Simulation summary

Calculations on a Ti atom (bonded to 1 O at 1.92 Å, 4 N at 1.94 to 2.13 Å and 1 F at 2.33 Å; bonded to the added F; in the electrode's outer plane) at F on N's site (in the electrode's outer plane) in a stack of O-enriched TiN(001)/monoclinic HfO2(010)/TiN(001) heterostructure (O excess of 3.7 nm⁻²) with PBEsol ΔSCF on r2SCAN geometries (remark: atoms' shifts narrowly missed their lab check; one small model of the interface) yield a defect-induced shift in the Ti 2p binding energy of the same atom of -0.18 eV, an initial-state part of the defect-induced Ti 2p BE shift (same atom, with vs. without the defect) of -0.21 eV and a final-state contribution to the Ti 2p core-level shift relative to the same atom without the defect of 0.03 eV.

With HSE06 ΔSCF on r2SCAN geometries, we obtain for the hydrogen–fluorine complex (H_i–F_O) in anatase (TiO2) (charge +2, atom: Ti with 5 O at 1.87 to 1.94 Å and 1 F at 2.22 Å, 2.2 Å from the defect) (remark: such values missed their lab check, which had only other elements) a ΔBE(Ti 2p) vs. defect-free bulk of 0.23 eV.

With PBEsol ΔSCF on r2SCAN geometries, we obtain for aluminum on the titanium site in antiferrodistortive SrTiO3 (charge -1, atom: Ti with 6 O at 1.90 to 2.05 Å, 3.8 Å from the defect) (remark: such values missed their lab check, which had only other elements) a ΔBE(Ti 2p) vs. defect-free bulk of -0.05 eV.